Relaxed structures from a DFT study of these cases:
- a regular As-As bond with added H and OH near the interface of Al2O3 on As-terminated In0.5Ga0.5As(001)
- a regular As-As bond near the interface of Al2O3 on As-terminated In0.5Ga0.5As(001)

They can include metastable forms and reference structures, such as a clean host or a free molecule. Learned potentials proposed many of the starting structures, and made any amorphous part.

A periodic cell (Al58As56Ga24H6In24O82), relaxed in r2SCAN:
250
Lattice="11.849 0 0 0 11.7451 0 -0.5169 -0.4714 31.2563" pbc="T T T"
As 0.909 0.725 0.227
As 4.147 4.736 0.219
As 7.966 2.094 0.253
As 8.115 7.738 0.274
As 10.655 4.858 0.42
H 5.255 5.761 0.406
As 0.68 6.52 0.506
As 3.465 9.349 0.625
As 9.599 9.703 0.645
In 11.814 2.768 1.55
In 5.795 8.732 1.538
Ga 2.65 11.471 1.585
Ga 8.527 0.022 1.733
In 5.729 2.956 1.668
Ga 2.631 5.74 1.906
Ga 9.009 5.952 1.874
In 11.697 8.628 1.881
As 4.109 1.319 2.987
As 10.091 1.404 3.096
As 7.391 4.428 3.105
As 4.197 7.217 3.179
As 7.254 10.19 3.193
As 1.426 4.129 3.286
As 1.401 10.151 3.294
As 10.146 7.306 3.514
In 5.659 -0.059 4.612
Ga 8.698 2.849 4.556
In 11.595 11.645 4.647
Ga 2.861 2.74 4.65
In 5.727 5.736 4.674
Ga 2.82 8.67 4.656
Ga 8.659 8.777 4.744
In 11.732 5.661 4.76
As 7.324 1.383 6.049
As 1.429 1.32 6.102
As 4.177 4.223 6.137
As 10.03 4.248 6.136
As 1.472 7.212 6.136
As 7.301 7.246 6.135
As 4.127 10.191 6.127
As 10.043 10.207 6.176
Ga 2.764 -0.113 7.606
Ga 8.666 -0.064 7.56
In 5.773 2.793 7.612
In 11.689 2.805 7.567
Ga 2.81 5.731 7.559
Ga 8.688 5.776 7.57
In 5.718 8.716 7.592
In 11.69 8.695 7.567
As 10.067 1.349 9.014
As 1.419 4.318 9.024
As 4.149 7.192 9.032
As 10.079 7.233 9.028
As 7.311 10.207 9.027
As 4.127 1.375 9.085
As 7.332 4.314 9.056
As 1.42 10.158 9.07
Ga 8.728 2.831 10.448
Ga 8.706 8.74 10.444
In 5.706 -0.126 10.536
In 11.664 -0.09 10.503
Ga 2.776 2.905 10.522
In 5.704 5.742 10.546
In 11.65 5.743 10.51
Ga 2.792 8.644 10.484
As 7.337 1.411 11.905
As 1.377 1.466 11.934
As 7.379 7.215 11.893
As 10.061 10.181 11.936
As 10.09 4.219 11.96
As 1.419 7.199 11.975
As 4.14 10.077 11.961
As 4.117 4.34 12.117
Ga 2.712 -0.119 13.246
Ga 8.74 0.008 13.346
Ga 8.676 5.679 13.331
In 11.621 8.636 13.376
In 5.861 8.679 13.406
In 5.776 2.797 13.479
In -0.143 2.892 13.565
Ga 2.67 5.808 13.6
As 1.066 10.48 14.63
As 4.148 1.171 14.726
As 10.055 7.069 14.759
As 7.469 10.251 14.758
As 7.305 4.359 14.935
As 9.977 1.497 14.98
As 4.262 7.323 14.995
As 1.403 4.302 15.19
Ga 8.824 8.706 16.08
In 5.59 11.306 16.235
Ga 2.831 2.461 16.317
Ga 8.557 2.891 16.438
In 11.323 -0.125 16.48
In 5.579 5.617 16.481
In 11.522 5.85 16.569
Ga 2.205 9.975 16.68
As 4.313 8.94 16.91
As 7.216 7.443 17.48
As 1.781 0.536 17.643
As 0.528 8.238 17.551
H 8.368 0.248 17.674
As 7.218 1.242 17.741
As 4.544 3.482 17.693
H 8.324 6.417 17.711
As 10.333 9.562 17.823
As 10.011 4.428 18.262
H 0.789 8.013 19.029
H 3.978 8.915 19.263
Al 3.033 3.917 19.429
O 9.517 -0.248 19.788
O 1.417 4.614 19.75
O 6.86 5.794 19.844
O -0.008 1.895 19.933
Al -0.144 3.684 19.884
Al 6.935 7.787 19.93
Al 1.571 0.973 20.038
Al 8.621 5.648 19.974
O 6.881 9.569 20.032
O 4.105 9.36 20.11
O 4.49 0.306 20.177
Al 7.412 1.638 20.214
O 2.758 2.38 20.421
O 8.763 7.421 20.434
Al 10.366 1.027 20.507
O 9.079 2.302 20.521
Al 8.228 10.623 20.515
O 3.83 5.096 20.574
Al 5.405 10.633 20.58
O 6.051 2.708 20.733
Al 4.457 1.861 20.785
Al 5.478 5.699 20.929
O 7.035 0.092 20.976
Al 2.124 5.774 21.056
O 5.549 7.444 21.15
O 1.122 -0.176 21.243
O 2.602 7.435 21.392
O 11.157 3.775 21.611
O 8.756 4.92 21.616
O 0.352 6.332 21.594
Al 9.818 8.203 21.682
Al 4.117 8.436 21.767
O -0.331 8.853 21.825
O 9.069 9.821 21.877
Al 9.309 3.274 22.028
O 4.849 10.084 22.198
O 10.493 0.735 22.284
Al 0.634 10.362 22.349
O 6.241 5.056 22.436
Al 1.079 7.811 22.353
O 4.328 2.61 22.492
Al 6.14 3.259 22.482
O 1.956 4.709 22.522
Al 0.151 4.955 22.641
O 7.776 2.519 22.678
Al 2.713 3.216 22.945
Al 7.917 5.858 22.92
O 9.278 7.123 23.015
O 1.93 9.377 22.988
Al 9.706 10.797 23.209
Al 11.397 1.829 23.357
O 1.249 2.363 23.388
O 4.089 7.745 23.63
O 10.084 2.982 23.697
Al 4.854 10.982 23.678
O 5.91 0.762 23.817
O 11.39 10.691 23.8
Al 7.507 1.442 24.042
O 8.503 -0.009 24.064
O 1.22 7.286 24.06
O 3.557 0.509 24.192
O 7.068 7.011 24.233
O 6.057 3.166 24.332
O 11.432 5.149 24.336
O 8.299 4.829 24.394
Al 4.65 1.92 24.516
Al 2.62 8.552 24.5
O 9.058 9.394 24.549
O 6.176 10.026 24.484
Al 8.779 7.674 24.641
O 3.23 3.28 24.7
Al 5.35 7.206 24.719
Al 9.937 4.283 24.917
O 3.777 9.951 24.901
O -0.1 1.356 25.05
Al 6.641 4.658 25.09
Al 7.761 10.428 25.057
Al 1.473 2.312 25.296
O 5.072 5.501 25.265
Al 0.787 6.118 25.307
Al -0.174 -0.35 25.395
Al 3.022 -0.333 25.712
O 7.915 1.664 25.824
Al 3.602 4.62 25.853
O 2.422 5.852 25.949
O 1.335 10.719 25.931
O 9.54 6.935 25.989
Al 5.333 9.824 26.056
O 2.451 1.256 26.349
O 4.95 1.957 26.325
O 0.939 3.601 26.306
O 5.327 8.059 26.304
O 2.219 8.398 26.278
O 10.288 -0.024 26.503
O 9.858 3.445 26.467
Al 9.559 1.642 26.599
O 6.801 4.107 26.744
O 7.145 10.225 26.687
Al 6.575 2.34 26.771
O 0.277 6.697 26.911
O 4.431 11.102 26.923
Al 10.564 7.526 27.264
O 11.14 9.22 27.276
Al 1.133 9.512 27.312
O 3.504 3.838 27.483
Al 2.139 6.96 27.456
Al 3.507 2.017 27.58
Al 1.098 3.622 28.029
Al 5.212 7.587 28.031
Al 10.631 10.791 28.02
O 3.834 6.499 28.229
Al 9.696 3.685 28.308
Al 6.758 4.837 28.347
Al 7.708 9.993 28.344
O 9.403 1.903 28.377
O 6.923 2.02 28.437
O 6.601 6.572 28.439
O 8.441 8.443 28.427
O 0.476 11.096 28.385
O 1.791 8.426 28.638
O 1.868 2.11 28.674
O 11.348 4.074 28.73
O 1.677 5.273 28.724
Al 4.771 11.219 28.683
O 8.463 4.883 28.777
O 4.721 9.126 28.781
O 9.07 11.094 28.785
O 4.471 1.329 28.945
O 10.344 6.725 28.857
Al 3.614 4.881 28.99
Al 8.448 6.827 29.12
O 6.56 11.163 29.078
Al 8.027 0.803 29.22
O 5.433 4.09 29.229
O 2.994 11.023 29.211
Al 1.557 0.426 29.361
Al -0.083 5.711 29.364
Al 3.073 9.253 29.567
Al 5.696 2.353 29.709
H 9.52 9.411 30.475

A periodic cell (Al58As56Ga24H6In24O82), relaxed in r2SCAN:
250
Lattice="11.849 0 0 0 11.7451 0 -0.5169 -0.4714 31.2563" pbc="T T T"
As 0.866 0.706 0.225
As 4.15 4.727 0.243
As 7.979 2.102 0.251
As 8.091 7.747 0.264
As 10.62 4.838 0.421
H 5.254 5.751 0.456
As 0.648 6.498 0.521
As 9.573 9.703 0.649
As 3.422 9.34 0.67
In 11.772 2.748 1.552
In 5.757 8.726 1.558
Ga 2.603 11.468 1.602
Ga 8.502 0.017 1.734
In 5.71 2.928 1.665
Ga 2.598 5.722 1.911
Ga 8.97 5.941 1.864
In 11.661 8.609 1.881
As 4.066 1.312 2.983
As 10.05 1.394 3.106
As 7.349 4.417 3.1
As 4.148 7.199 3.187
As 7.217 10.189 3.193
As 1.384 4.111 3.283
As 1.347 10.138 3.298
As 10.095 7.296 3.509
Ga 8.645 2.837 4.553
In 5.601 11.67 4.608
Ga 2.81 2.722 4.65
In 11.673 5.638 4.746
In 5.671 5.708 4.67
Ga 2.755 8.647 4.655
Ga 8.602 8.759 4.742
In 11.537 11.618 4.651
As 7.262 1.375 6.041
As 1.371 1.298 6.092
As 4.116 4.207 6.136
As 9.966 4.238 6.129
As 1.393 7.195 6.131
As 7.231 7.234 6.125
As 4.056 10.176 6.107
As 9.978 10.189 6.177
In 11.615 2.775 7.544
Ga 2.733 5.714 7.546
Ga 8.597 -0.077 7.55
In 5.709 2.778 7.61
Ga 8.611 5.759 7.559
In 5.64 8.709 7.573
In 11.599 8.66 7.575
Ga 2.691 11.602 7.595
As 9.987 1.339 9.005
As 1.337 4.287 8.991
As 4.061 7.196 9.002
As 9.961 7.218 9.038
As 7.234 10.196 9.006
As 4.068 1.331 9.057
As 7.263 4.304 9.056
As 1.326 10.14 9.059
In 5.671 -0.123 10.531
In 11.549 -0.133 10.497
Ga 8.657 2.819 10.456
Ga 2.704 2.854 10.457
In 11.544 5.697 10.464
In 5.631 5.768 10.506
Ga 2.691 8.627 10.467
Ga 8.566 8.717 10.465
As 1.288 1.433 11.877
As 7.285 1.407 11.94
As 1.287 7.164 11.907
As 4.09 10.068 11.911
As 9.9 10.183 11.943
As 9.992 4.219 11.975
As 4.039 4.305 11.986
As 7.218 7.241 11.961
Ga 2.691 -0.104 13.156
Ga 8.563 5.695 13.341
In 11.459 8.593 13.295
Ga 8.617 -0.023 13.444
In 5.741 2.902 13.423
Ga 2.602 5.731 13.433
In 11.603 2.811 13.518
In 5.654 8.676 13.52
As 1.147 10.302 14.474
As 4.096 1.285 14.602
As 9.924 7.08 14.789
As 3.893 7.222 14.898
As 7.308 10.244 14.899
As 9.999 1.396 15.048
As 7.252 4.391 14.991
As 1.314 4.263 15.059
Ga 2.51 8.998 15.958
Ga 2.819 2.594 16.207
Ga 8.777 8.705 16.24
In 5.54 -0.092 16.291
In 11.535 11.422 16.347
In 5.426 5.71 16.439
Ga 8.636 2.942 16.494
In 11.438 5.732 16.469
H 5.746 8.813 16.855
As 0.63 7.99 17.343
As 6.704 7.794 17.428
As 3.494 10.556 17.549
As 1.875 0.642 17.594
As 4.538 3.542 17.633
H 8.38 0.279 17.695
As 7.284 1.329 17.786
As 10.556 9.474 17.823
As 9.953 4.475 18.248
H 1.106 7.829 18.772
H 4.075 9.432 19.204
Al 3.091 3.926 19.434
O 9.67 -0.282 19.806
O 1.474 4.632 19.77
Al 6.243 7.999 19.837
O 0.052 1.948 19.876
Al -0.121 3.752 19.856
O 6.905 6.132 19.914
O 4.686 9.127 19.92
Al 1.621 1.014 20.017
Al 8.696 5.876 20.001
Al 7.474 1.635 20.25
O 7.08 9.488 20.247
O 4.591 0.233 20.331
O 9.406 7.402 20.343
O 2.846 2.369 20.4
Al 10.438 1.08 20.454
O 9.135 2.309 20.527
O 3.899 5.106 20.573
Al 8.413 10.558 20.557
Al 5.624 10.633 20.706
O 6.094 2.668 20.776
Al 4.502 1.82 20.852
O 7.191 0.051 20.993
Al 5.541 5.701 21
Al 2.194 5.796 21.073
O 1.195 -0.144 21.232
O 5.459 7.394 21.412
O 2.665 7.471 21.427
O 11.21 3.809 21.595
O 8.755 4.926 21.561
O 0.448 6.347 21.656
Al 9.988 8.194 21.747
O -0.179 8.885 21.888
Al 9.359 3.312 22.034
Al 4.117 8.39 22.036
O 9.253 9.849 21.962
O 4.838 10.055 22.23
O 10.568 0.841 22.264
O 6.303 5.003 22.446
Al 1.161 7.82 22.415
Al 0.778 10.376 22.362
O 4.371 2.601 22.535
Al 6.205 3.214 22.532
O 2.048 4.73 22.541
O 7.852 2.475 22.699
Al 0.23 4.945 22.659
Al 7.959 5.817 22.906
Al 2.785 3.245 23.002
O 9.219 7.138 23.044
O 2.082 9.396 23.016
Al 9.883 11.053 23.055
Al -0.385 1.915 23.387
O 1.311 2.401 23.404
O 10.164 3.059 23.709
Al 4.898 10.981 23.717
O 5.973 0.764 23.817
O 4.085 7.723 23.786
O -0.37 10.758 23.772
O 8.6 -0.09 24.073
Al 7.598 1.378 24.057
O 1.251 7.367 24.141
O 3.62 0.512 24.237
O 6.101 3.19 24.367
O 8.361 4.781 24.352
O -0.317 5.165 24.35
O 7.052 6.824 24.408
O 6.232 10.013 24.491
Al 4.713 1.929 24.553
Al 2.643 8.59 24.612
Al 8.792 7.517 24.75
O 3.267 3.272 24.751
Al 5.344 7.166 24.864
O 9.079 9.19 24.874
Al 9.995 4.376 24.977
O 3.838 9.963 24.952
O -0.04 1.374 25.057
Al 6.69 4.737 25.084
Al 7.849 10.332 25.074
Al 1.532 2.319 25.333
Al -0.116 -0.337 25.4
O 5.06 5.469 25.353
Al 0.832 6.151 25.35
Al 3.071 -0.331 25.761
O 7.984 1.654 25.815
Al 3.606 4.602 25.923
O 1.379 10.694 25.934
O 2.454 5.86 25.997
O 9.657 6.652 25.99
Al 5.402 9.853 26.093
O 0.994 3.597 26.35
O 2.489 1.248 26.39
O 4.997 1.964 26.355
O 5.367 8.089 26.389
O 2.282 8.406 26.37
O 10.355 -0.01 26.511
O 9.912 3.452 26.488
Al 9.617 1.654 26.617
Al 6.638 2.368 26.744
O 6.875 4.135 26.736
O 7.153 10.289 26.704
O 0.321 6.704 26.961
O 4.463 11.1 26.977
Al 10.575 7.487 27.267
O 11.164 9.189 27.284
Al 1.155 9.502 27.362
O 3.519 3.82 27.545
Al 2.167 6.949 27.531
Al 3.549 1.998 27.626
Al 10.662 10.768 28.009
Al 1.142 3.617 28.073
Al 5.234 7.601 28.109
Al 9.733 3.689 28.329
Al 6.795 4.84 28.349
O 3.868 6.496 28.287
Al 7.748 9.983 28.335
O 9.444 1.902 28.393
O 6.964 2.008 28.412
O 8.483 8.416 28.35
O 0.51 11.069 28.39
O 6.626 6.573 28.47
O 1.895 2.093 28.713
O 1.797 8.416 28.703
Al 4.805 11.199 28.737
O -0.463 4.075 28.76
O 8.495 4.886 28.792
O 1.709 5.282 28.759
O 9.107 11.082 28.776
O 10.365 6.724 28.879
O 4.734 9.13 28.865
O 4.514 1.315 28.985
Al 3.659 4.874 29.04
Al 8.474 6.825 29.132
O 6.603 11.137 29.113
Al 8.06 0.792 29.216
O 5.478 4.083 29.241
O 3.013 11.025 29.256
Al 1.568 0.413 29.389
Al -0.054 5.72 29.376
Al 3.073 9.257 29.625
Al 5.757 2.345 29.701
H 9.494 9.424 30.48

A periodic cell (Al58As56Ga24H6In24O82), relaxed in r2SCAN:
250
Lattice="11.849 0 0 0 11.7451 0 -0.5169 -0.4714 31.2563" pbc="T T T"
As 0.916 0.706 0.237
As 4.135 4.707 0.213
As 7.968 2.098 0.268
As 8.115 7.719 0.287
As 10.634 4.808 0.423
H 5.24 5.731 0.426
As 0.656 6.476 0.515
As 3.464 9.32 0.625
As 9.599 9.682 0.662
In 11.802 2.731 1.57
In 5.787 8.703 1.556
Ga 2.644 11.433 1.601
Ga 8.522 -0.003 1.743
In 5.716 2.923 1.678
Ga 2.615 5.695 1.908
Ga 8.998 5.911 1.881
In 11.685 8.582 1.899
As 4.104 1.278 3.001
As 10.083 1.364 3.116
As 7.375 4.391 3.121
As 4.181 7.168 3.181
As 7.253 10.156 3.204
As 1.419 4.087 3.3
As 1.395 10.102 3.306
As 10.132 7.26 3.529
Ga 8.683 2.804 4.571
In 5.654 11.643 4.628
Ga 2.849 2.69 4.665
In 5.705 5.692 4.69
Ga 2.806 8.607 4.669
In 11.585 11.589 4.66
In 11.719 5.612 4.773
Ga 8.644 8.73 4.763
As 1.424 1.258 6.115
As 7.322 1.332 6.073
As 10.018 4.197 6.148
As 4.129 10.121 6.123
As 4.166 4.167 6.157
As 1.456 7.15 6.16
As 7.281 7.2 6.152
As 10.037 10.152 6.196
In 5.763 2.737 7.634
In 11.672 2.739 7.573
Ga 2.791 5.66 7.587
Ga 8.667 5.718 7.578
In 11.665 8.622 7.597
In 5.71 8.672 7.625
Ga 2.763 11.544 7.598
Ga 8.669 11.629 7.588
As 1.405 4.221 9.047
As 4.128 7.141 9.045
As 4.143 1.253 9.072
As 10.064 1.298 9.051
As 7.329 4.258 9.077
As 10.037 7.164 9.056
As 1.415 10.085 9.075
As 7.326 10.15 9.062
Ga 2.773 2.743 10.488
Ga 8.721 2.784 10.492
In 5.699 5.704 10.545
In 11.612 5.656 10.506
Ga 2.76 8.569 10.514
Ga 8.685 8.671 10.51
In 11.67 11.577 10.512
In 5.755 11.576 10.583
As 1.394 1.334 11.976
As 7.374 1.365 11.99
As 4.12 4.18 11.992
As 10.072 4.164 12.021
As 1.354 7.111 11.964
As 7.313 7.185 11.975
As 4.177 10.004 11.958
As 10.079 10.124 11.977
Ga 2.803 11.528 13.28
Ga 8.802 -0.053 13.424
Ga 2.642 5.565 13.405
Ga 8.653 5.663 13.374
In -0.222 8.596 13.437
In 5.794 2.813 13.504
In 5.757 8.604 13.546
In -0.178 2.739 13.572
As 1.364 10.21 14.748
As 4.124 1.238 14.753
As 3.989 6.996 14.815
As 9.963 7.095 14.838
As 7.464 10.251 14.83
As 7.317 4.375 15.021
As 10.115 1.309 15.126
As 1.369 4.196 15.109
H 4.862 9.563 15.721
Ga 2.622 8.616 16.088
In 5.851 0.04 16.274
Ga 8.785 8.736 16.281
Ga 2.77 2.496 16.404
Ga 8.724 2.937 16.463
In 5.485 5.652 16.522
In 11.483 5.702 16.451
In -0.11 11.477 16.596
As 4.729 9.536 17.256
As 0.663 7.899 17.491
As 6.599 7.88 17.458
As 2.095 0.54 17.743
As 4.537 3.505 17.729
H 8.493 0.377 17.807
As 7.395 1.421 17.855
As 10.605 9.438 17.919
As 9.978 4.486 18.256
H 1.104 7.665 18.919
Al 3.016 3.945 19.457
O 9.568 -0.273 19.786
O 1.404 4.653 19.761
O 6.851 5.877 19.794
H 3.356 9.804 19.764
Al -0.165 3.735 19.883
Al 6.878 7.85 19.918
Al 1.562 1.054 20.044
O -0.025 1.948 19.951
Al 8.601 5.707 19.971
O 4.157 9.373 20.077
O 6.893 9.628 20.104
O 4.491 0.34 20.272
Al 7.427 1.726 20.328
O 8.745 7.483 20.388
Al 10.385 1.029 20.518
O 9.117 2.32 20.551
O 2.746 2.463 20.564
O 3.82 5.154 20.574
Al 5.44 10.684 20.642
Al 8.249 10.675 20.551
Al 4.457 1.913 20.83
O 6.038 2.779 20.754
Al 5.473 5.751 20.904
O 7.066 0.152 21.015
Al 2.12 5.829 21.06
O 1.125 -0.141 21.229
O 5.536 7.492 21.164
O 2.593 7.496 21.4
O 11.141 3.851 21.608
O 8.737 4.962 21.599
O 0.351 6.386 21.602
Al 9.813 8.248 21.657
Al 4.118 8.473 21.796
O -0.336 8.902 21.833
O 9.07 9.857 21.903
Al 9.329 3.328 22.031
O 4.875 10.105 22.241
O 10.508 0.739 22.296
O 6.242 5.115 22.415
Al 1.071 7.864 22.367
Al 0.626 10.415 22.357
O 4.356 2.65 22.54
Al 6.14 3.325 22.504
O 1.957 4.755 22.523
Al 0.157 5.003 22.645
O 7.773 2.553 22.654
Al 2.699 3.232 22.888
Al 7.908 5.899 22.918
O 9.253 7.174 22.994
O 1.928 9.429 22.996
Al 9.71 10.809 23.248
Al 11.394 1.843 23.372
O 1.236 2.395 23.374
O 4.081 7.781 23.644
O 10.086 3.008 23.697
Al 4.863 11.024 23.707
O 5.918 0.806 23.829
O 11.397 10.719 23.829
Al 7.514 1.486 24.045
O 8.51 0.031 24.079
O 1.213 7.336 24.071
O 3.563 0.545 24.2
O 6.083 3.217 24.343
O 11.432 5.187 24.338
O 7.063 7.03 24.255
O 8.311 4.863 24.384
Al 4.649 1.971 24.506
Al 2.615 8.598 24.514
O 6.183 10.072 24.513
Al 8.778 7.711 24.64
O 9.056 9.433 24.565
O 3.209 3.313 24.683
Al 5.339 7.234 24.734
Al 9.945 4.312 24.922
O 3.782 9.987 24.918
O -0.086 1.391 25.062
Al 6.655 4.712 25.108
Al 7.766 10.475 25.085
Al 1.49 2.358 25.285
O 5.068 5.528 25.272
Al 0.787 6.158 25.313
Al -0.161 -0.312 25.418
Al 3.028 -0.292 25.723
O 7.918 1.702 25.83
Al 3.59 4.645 25.845
O 2.423 5.889 25.95
O 1.346 10.752 25.946
O 9.546 6.974 25.985
Al 5.337 9.857 26.079
O 4.95 2.008 26.32
O 0.942 3.638 26.305
O 5.328 8.09 26.315
O 2.221 8.431 26.289
O 2.454 1.296 26.351
O 10.293 0.013 26.517
O 9.86 3.478 26.474
Al 9.559 1.677 26.612
O 7.152 10.253 26.713
Al 6.576 2.38 26.776
O 6.816 4.148 26.754
O 0.276 6.732 26.918
O 4.438 11.144 26.936
Al 10.563 7.561 27.271
O 11.142 9.255 27.287
Al 1.137 9.544 27.326
O 3.498 3.87 27.484
Al 2.142 6.99 27.465
Al 3.51 2.05 27.582
Al 1.105 3.651 28.028
Al 5.215 7.616 28.041
Al 10.636 10.824 28.035
O 3.838 6.529 28.239
Al 9.7 3.716 28.322
O 9.403 1.935 28.387
O 6.922 2.051 28.443
Al 6.764 4.871 28.358
O 6.607 6.605 28.445
O 8.452 8.47 28.444
Al 7.715 10.019 28.369
O 0.483 11.129 28.392
O 1.794 8.456 28.648
O 1.869 2.138 28.681
O 11.355 4.104 28.731
O 1.68 5.309 28.723
Al 4.775 11.253 28.696
O 8.468 4.915 28.787
O 4.727 9.157 28.785
O 9.075 11.124 28.802
O 4.473 1.362 28.948
O 10.35 6.752 28.863
Al 3.617 4.908 28.993
Al 8.455 6.852 29.135
O 6.563 11.192 29.094
Al 8.026 0.833 29.231
O 5.434 4.122 29.231
O 3.002 11.05 29.231
Al 1.564 0.454 29.375
Al -0.073 5.739 29.362
Al 3.08 9.277 29.578
Al 5.695 2.385 29.719
H 9.526 9.39 30.493
